Simulation summary

1. monoclinic (P21/c) Hf0.5Zr0.5O2 with Lu on 3.12% of the cation sites and Ta on 3.12% of the cation sites, stress-free, one quasi-random Hf15Zr15LuTaO64 cell: r2SCAN+rVV10 (remark: not checked against measurements) shortest edge length of the pseudo-cubic unit cell 5.110 Å, intermediate edge length of the pseudocubic cell 5.208 Å, max(a_pc, b_pc, c_pc) 5.272 Å
2. strontium-doped HfO2, monoclinic P21/c polymorph, 3.12% cation-site substitution, 1.56% of O sites vacant as compensation, +3% biaxial strain relative to the polar phase's (001) plane, lowest-energy orientation for this phase, one Hf31SrO63 SQS cell: DFT (r2SCAN) (remark: not checked against measurements) shortest edge length of the pseudo-cubic unit cell 5.104 Å, intermediate edge length of the pseudocubic cell 5.186 Å, max(a_pc, b_pc, c_pc) 5.417 Å